{"compound": "ordered SnS1.75Se0.25", "space_group": "Pm", "system": "Bi substitutional on Sn (Bi_Sn) (site 4 of 4), 1 out of 8", "method": "revPBE+D3(BJ)", "remark": "doubtful: it includes the strain energy of another functional's geometry", "substitution energy [eV]": 1.27}
{"compound": "ordered Sn0.5Ge0.5(001) surface", "space_group": "Pmma", "system": "d_slab = 6.3 Å, hydrogen termination", "method": "rVV10", "electron affinity [eV]": 4.72}
{"compound": "ScCoTe", "space_group": "F-43m", "system": "(110) surface, 4.2 Å film", "method": "GGA-PBEsol", "mean distance to the nearest neighbour [Å]": 2.337, "distance between the film's outermost nuclei [Å]": 2.394, "shortest distance between two atoms [Å]": 2.232}
{"compound": "CuBS2", "space_group": "I-42d", "system": "Be substitutional on B (Be_B), 1 out of 8", "method": "r²SCAN", "substitution energy [eV]": -1.15}
{"compound": "YCl3", "space_group": "C2/m", "method": "r2SCAN+D3(BJ)", "remark": "doubtful", "electron effective mass [electron masses]": 1.22}
{"compound": "CrVO4", "space_group": "I41md", "system": "(110) surface, 9.1 Å film", "method": "GGA-PBE", "mean distance to the nearest neighbour [Å]": 1.802, "distance between the film's outermost nuclei [Å]": 8.764, "shortest distance between two atoms [Å]": 1.719}
{"compound": "Li5Mg(11-20) surface", "space_group": "P-6m2", "system": "slab thickness = 7.7 Å", "method": "GGA-PBEsol", "work function [eV]": 3.11}
{"compound": "delta-WN", "space_group": "P-6m2", "method": "GGA-PBE", "density of states within about 0.2 eV of the Fermi level [states/eV per atom]": 0.517, "mean Fermi velocity [10⁵ m/s]": 6.999}
{"compound": "Se", "space_group": "Pbam", "system": "(110) surface, 18.1 Å film", "experiment": "Se (gray, P3121): work function = 5.9 eV (listed as electronic, not thermal, work function)", "method": "GGA-PBEsol", "work function [eV]": 4.97}
{"compound": "MoRu(11-20) surface", "space_group": "P-6m2", "system": "slab thickness = 5.5 Å", "method": "GGA-PBEsol", "surface energy [J/m²]": 3.05}
{"compound": "ordered NiGe0.5Si0.5(010) surface", "space_group": "Pmc21", "system": "slab thickness = 11.2 Å", "method": "DFT-LDA", "surface energy [J/m²]": 2.38}
{"compound": "ordered InTe0.5S0.5(100) surface", "space_group": "Pmn21", "system": "slab thickness = 6.3 Å", "method": "SevenNet-0 (machine-learned potential)", "surface energy [J/m²]": 0.33}
{"compound": "AlAs", "system": "(110)-oriented film, ~8 Å thick, outermost As replaced by Sb", "method": "GGA-PBEsol", "mean distance to the nearest neighbour [Å]": 2.481, "height between the outermost atoms [Å]": 7.087, "distance from a replaced site to the nearest atom of the rest of the film [Å]": 2.591}
{"compound": "Nb3WS5Te3", "space_group": "Cm", "method": "r2SCAN+D3(BJ)", "remark": "doubtful", "density of states within about 0.4 eV of the Fermi level [states/eV per atom]": 0.549}
{"compound": "Hg2ZnTe3", "space_group": "Imm2", "method": "GGA-PBE", "volume [Å³ per atom]": 34.2}
{"compound": "MgCdSTe", "space_group": "P3m1", "system": "(11-20) surface, 8.6 Å film", "method": "HSE06@PBE", "electron affinity [eV]": 3.65}